At the r2SCAN level, Li₂Cu₅S₅ (lithium copper sulfide) (space group C2) shows a formation energy of -0.56 eV/atom.
According to vdW-DF-cx, RhTe2 (space group C2/m) has a formation energy of -0.41 eV/atom.
According to r²SCAN+rVV10, Re₂B₃ (rhenium boride) (space group R3̄m) has a formation energy of -0.28 eV/atom.
At the r2SCAN level, Zn₂In intermetallic (space group P6₃/mmc) shows a formation energy of 0.07 eV/atom.
According to r²SCAN+rVV10, Ba₆CoSc₂Ta₃O₁₈ (space group P6̄m2) has a formation energy of -3.33 eV/atom.
At the HSE06 level, NaCu₇Ti₂Se₈ (sodium copper titanium selenide) (space group F4̄3m) shows a formation energy of -0.74 eV/atom.
At the r2SCAN level, Hf2CdN (space group P63/mmc) shows a formation energy of -1.02 eV/atom.
According to r2SCAN, Ca₂CdTe₃ (calcium cadmium telluride) (space group P3̄m1) has a formation energy of -1.39 eV/atom.
According to r²SCAN+rVV10, AgIn₂SbTe₂ (space group I4̄m2) has a formation energy of -0.28 eV/atom.
According to r2SCAN, Y₃CO (space group C2/m) has a formation energy of -1.50 eV/atom.
At the r2SCAN level, Tl₈YBi₇O₁₆ (thallium yttrium bismuth oxide) (space group P2) shows a formation energy of -1.19 eV/atom.
According to r2SCAN, Au₂Zn₃ intermetallic (space group I4/mmm) has a formation energy of -0.20 eV/atom.